Computed values

crystal; space group; system; method; d_F–Al (2 nearest Al) [Å]; k_stretch(F–Al) for the 2 nearest Al atoms [eV/Å²]; distance from F to each of its 3rd to 4th closest Al neighbors [Å]; F–Al stretching force constant for the 3rd to 4th nearest Al atoms [eV/Å²]; nearest-neighbor F–As distance [Å]; F–As stretching force constant for the nearest As atom [eV/Å²]
zinc-blende AlAs; F-43m, no. 216; F_i, net charge -1 e; HSE06; 1.97; 1.0; 2.62; -1.0; 2.78; 3.2